{"compound": "CaCdSi2O6", "space_group": "P4/mmm", "system": "1 + 1 superlattice", "method": "r²SCAN", "electron effective mass [m₀]": 0.60}
{"compound": "chalcopyrite magnesium silicon arsenide", "method": "TPSS", "electron effective mass [m₀]": 0.34}
{"compound": "CaO (calcium oxide)", "method": "GGA-PBEsol", "electron effective mass [m₀]": 0.55, "experimental value": "CaO (phase not stated): electron mass = 0.68 m_e (700 to 800 K, polaron, Hall mobility)"}
{"compound": "Al1 Cu2 In1 S2 Se1 Te1", "space_group": "No. 1", "system": "m/n superlattice, m = 2, n = 2", "method": "GGA-PBEsol", "electron effective mass [m₀]": 0.10}